Compound, Space group, Case, Functional, Remark, Result, measured
CoCuAl6, Pmmm, "neutral Cu-on-Co antisite, 32-atom cell", TM, -, D(E) averaged from about 0.4 eV below to about 0.4 eV above E_F 0.436 states/eV per atom, -
Rh9La3B2Ge, P-3m1, -, PBEsol, -, formation energy from the elements -0.62 eV/atom, -
lanthanum orthoantimonate (LaSbO4), C2/c, -, HLE16, doubtful, directional harmonic mean hole mass ⟨1/m_h*⟩⁻¹ 3.183 m_e, -
NbTi2CN2, I4mm, "neutral N vacancy (VN) (next to 4 Nb and 2 Ti), 54-atom cell, from the pure elements", r2SCAN, -, E_f 2.42 eV, -
V3TiO6, R3m, "Mg substituting for vanadium (Mg_V) (site 1 of 3), 1 in 9", r²SCAN+rVV10, -, maximum atom-resolved spin moment 1.436 Bohr magnetons, -
Y2Cs2S3Te, P3m1, "(11-20) face, 8.3 Å film", r²SCAN+D3(BJ), -, IP 4.01 eV, -
GaAl8B15P24, P3m1, -, B3PW91, -, calculated width of the largest electronic gap close to E_F 1.430 eV; calculated E_gap (HOMO-LUMO) 1.430 eV, -
hexagonal GST-147, -, "Tl substituting for Ge (TlGe), 1 in 4", r²SCAN+rVV10, -, calculated width of the largest electronic gap close to E_F 0.260 eV; calculated E_gap (HOMO-LUMO) 0.000 eV, "GeSb4Te7 (amorphous): optical gap = 0.5 eV (film, optical transmission)"
PtPd2Ni5, Pmm2, "neutral Pt vacancy, 32-atom cell", r2SCAN, -, D(E) averaged from about 0.4 eV below to about 0.4 eV above E_F 0.997 states/eV per atom; spin polarization near the Fermi level -68.44 %; total spin moment m_s of the cell 20.16 Bohr magnetons; maximum atom-resolved spin moment 0.962 Bohr magnetons, -
CoNi2AuN, P2/m, "O substituting for N, 1 in 6", r2SCAN, -, D(E) averaged from about 0.4 eV below to about 0.4 eV above E_F 0.696 states/eV per atom; spin polarization near the Fermi level -54.78 %; total spin moment m_s of the cell 13.9 Bohr magnetons; maximum atom-resolved spin moment 1.843 Bohr magnetons, -
V2W2S5Te3, P3m1, -, HSE06+D3(BJ), -, D(E) averaged from about 0.4 eV below to about 0.4 eV above E_F 0.117 states/eV per atom; spin polarization near the Fermi level 13.17 %; maximum atom-resolved spin moment 1.176 Bohr magnetons, -
AlGa5N5As, Cm, "O substituting for N (ON) (site 3 of 5), 1 in 15", HSE06, -, D(E) averaged from about 0.4 eV below to about 0.4 eV above E_F 0.060 states/eV per atom, -
In8P3As5, Cm, "Pb substituting for In (PbIn) (site 6 of 6), 1 in 16", HSE06, doubtful: it includes the strain energy of another functional's geometry, substitution energy 1.57 eV, -
K2CuCoH6, -, "(11-20) film, about 11 Å thick (on the ordered crystal's own axes), with Br for the outermost H", MS1, -, calculated bandgap energy 0.94 eV, -
Cs4TeSSe4, Cm, -, HSE06, -, formation energy from the elements -0.92 eV/atom, -
Sn2VBaF8, P-1, "(010) face, 11.0 Å film", PBEsol, -, IP 2.84 eV, -